First-principles data

compound & space group & case & method & remark & result \\
\hline
rhombohedral YZr2Rh4Zn intermetallic & R-3m, no. 166 & - & PET-MAD-S 1.6 (machine-learned potential) & - & E_form -0.8 eV/atom \\
orthorhombic Hf2NbAl intermetallic & Cmcm, no. 63 & - & PBEsol & - & min. optical phonon freq. at Γ (imag. as negative) 84.71 cm⁻¹ \\
trigonal Ca3STe2 & P-3m1, no. 164 & - & HSE06 & - & conduction-band effective mass 0.36 m_e \\
rhombohedral CeZnPO & R-3m, no. 166 & - & mBEEF & - & N(E) within ~0.2 eV of EF 0.295 states/eV per atom; spin polarisation in the vicinity of the Fermi level 100 %; max. atomic spin moment ms 0.907 Bohr magnetons \\
trigonal lithium indium lead oxide (LiInPb2O6) & P-31m, no. 162 & - & HSEsol & - & calculated lowest direct bandgap 0.959 eV \\
tetragonal MoFeIr2 intermetallic & P4/mmm, no. 123 & - & PBEsol & - & average volume per atom 13 Å3/atom \\
orthorhombic Zr2MoCoIr2Si3 & Amm2, no. 38 & - & PBEsol & - & average volume per atom 15 Å3/atom \\
orthorhombic zinc molybdate & Cmcm, no. 63 & - & WC & doubtful & directional harmonic mean hole mass ⟨1/mh*⟩⁻¹ 1.532 m_e \\
triclinic tin telluride (Sn2Te3) & P1, no. 1 & - & sX-LDA & - & calculated lowest direct bandgap 0.776 eV \\
monoclinic cesium lead chloride (Cs2PbCl4) & C2/m, no. 12 & - & PBEsol & - & E_form -1.7 eV/atom \\
tetragonal Cs2HfBr5I & I4mm, no. 107 & under biaxial strain of +2% in the (110) plane & HSE06 & - & average volume per atom 41 Å3/atom \\
tetragonal MnNi7 intermetallic & I4/mmm, no. 139 & - & r2SCAN & - & N(E) within ~0.2 eV of EF 0.840 states/eV per atom; spin polarisation in the vicinity of the Fermi level -69.69 %; max. atomic spin moment ms 3.541 Bohr magnetons \\